Computed values

## atomic B on the Si-terminated tetragonal WSi2(112) surface, 1.2 B atoms/nm², most stable site
rev-vdW-DF2 results
remark: metastable, as a structure with a displaced host atom lies lower
vertical position of B above the clean surface's outermost atoms: 0.58 Å
nearest B–Si separation: 1.91 Å
nearest B–W separation: 2.19 Å
Bader charge of the boron atom: -1.22 e